| formula | system | method | breaking Pt–C bond length [Å] | Pt-C Mayer bond order (breaking bond) | breaking B–H bond length [Å] | B-H Mayer bond order (breaking bond) | length of the forming Pt–H bond [Å] | Mayer bond order between the bond-forming Pt and H atoms |
|---|---|---|---|---|---|---|---|---|
| transition state of the gas-phase ligand exchange PtH(CH3)(cod) + BH3 → PtH2(cod) + BH2CH3 | singlet path; cod: 1,5-cyclooctadiene | ωB97X-D3(BJ) | 2.11 | 0.77 | 1.22 | 0.87 | 2.29 | 0.05 |
| transition state of the gas-phase ligand exchange PtH2(MeCp)(CH3) + BH3 → PtH3(MeCp) + BH2CH3 | singlet reaction channel | ωB97X-D3(BJ) | 2.11 | 0.78 | 1.23 | 0.84 | 2.08 | 0.09 |